Calculations on the reaction B2* → 2 B* on Ru/Si-terminated CsCl-type RuSi(110) with harmonic transition-state theory on rev-vdW-DF2 (remark: this method missed its lab check on barriers) yield a decadic logarithm of the forward rate coefficient in s⁻¹ at 200 °C of 6.6, a decadic logarithm of the forward rate coefficient in s⁻¹ at 300 °C of 7.7, a decadic logarithm of the forward rate coefficient in s⁻¹ at 400 °C of 8.5 and a log10 of the reverse reaction rate per site in s⁻¹ at unit coverages and 300 °C of 11.0.
Calculations on SiH3SiH2* → SiH3* + SiH2* on Si-terminated CoSi2(111) with harmonic transition-state theory on r²SCAN+rVV10//rev-vdW-DF2 (remark: the same calculation in rev-vdW-DF2 missed its lab check on barriers; a bond is so stretched that an adsorbate may be little more than its pieces; no saddle was found on the path) yield a decadic logarithm of the forward rate coefficient in s⁻¹ at 200 °C of 12.5, a decadic logarithm of the forward rate coefficient in s⁻¹ at 300 °C of 12.7 and a decadic logarithm of the forward rate coefficient in s⁻¹ at 400 °C of 12.8.
Calculations on the reaction CH2CHCHCO* + O* → CHCHCHCO* + OH* on the Ru(0001) surface with harmonic transition-state theory on RPBE//rev-vdW-DF2 yield a log10 of the forward rate constant in s⁻¹ at 200 °C, per site at unit coverages of -3.8, a log10 of the forward rate constant in s⁻¹ at 300 °C, per site at unit coverages of -0.8, a log10 of the forward rate constant in s⁻¹ at 400 °C, per site at unit coverages of 1.3 and a log10 of the reverse reaction rate per site in s⁻¹ at unit coverages and 300 °C of 2.3.
With harmonic transition-state theory on RPBE//rev-vdW-DF2, we obtain for the elementary step SiHBr* + * → SiH* + Br* on NbSi2(10-12) with Si termination (remark: an earlier saddle may be higher) a decadic logarithm of the forward rate coefficient in s⁻¹ at 200 °C of 6.7, a decadic logarithm of the forward rate coefficient in s⁻¹ at 300 °C of 7.8, a decadic logarithm of the forward rate coefficient in s⁻¹ at 400 °C of 8.5 and a log10 of the reverse reaction rate per site in s⁻¹ at unit coverages and 300 °C of 3.5.